First-principles data

* Ta2Te3 (space group C2/m): rVV10 electronic density of states near the Fermi level (within about 0.2 eV) 0.446 states/eV per atom
* hexagonal Mg4IrPtSi2 (space group #187), neutral Si monovacancy (next to 3 Pt), 32-atom supercell, elemental reference states: vdW-DF2 (remark: doubtful: it includes the strain energy of another functional's geometry) formation energy E_f 0.3 eV